{"formula": "Cd3SbBr3", "sg": "Pm-3m", "xc": "LDA", "ΔE_f [eV per atom]": -0.64}
{"formula": "Fe4ZnGa3", "sg": "R-3m, rhombohedral", "case": "uniaxial strain ∥ [1-100]: -2.4%, transverse dimensions constant", "xc": "HSE06", "electronic DOS in a window of about ±0.2 eV centered on the Fermi energy [states/eV per atom]": 0.254, "spin polarisation of the electronic states near the Fermi level [%]": -25.74, "largest local magnetic moment (spin contribution) [μB]": 2.640}
{"formula": "As2SSe2", "sg": "C2/m", "case": "at 2 GPa", "xc": "r²SCAN+D4", "directionally averaged hole effective mass (harmonic mean) [m_0]": 0.417, "median optical excitation energy [eV]": 2.869}
{"formula": "C6H4S4", "sg": "P21/c, monoclinic", "case": "at 3 gigapascals", "xc": "r²SCAN+rVV10", "remark": "doubtful", "m_e* [m_0]": 1.07}